Computed values

According to r2SCAN, an O atom (bonded to 1 In, 1 Ga and 2 Zn; 3.84 Å from the defect) at interstitial H (charge -1; as a hydroxyl; nearest metals Zn at 2.3 Å, Ga at 2.5 Å, Zn at 2.8 Å, Ga at 2.9 Å and Ga at 3.2 Å) in amorphous InGaZnO4 (remark: not checked against measurements; a learned potential made the glass; it may ionize in a larger cell; metals trap two of the electrons, and in HSE06 such forms are almost never as stable as charge +1; includes a lasting rearrangement of the glass; without the cell's charged background, about 0.2 eV higher per unit of positive charge; with the core hole its sign may differ) has an initial-state chemical shift of the O 1s binding energy from its mean in the defect-free film of 0.46 eV and a change in the atom's initial-state O 1s binding energy on introducing the defect of -0.09 eV.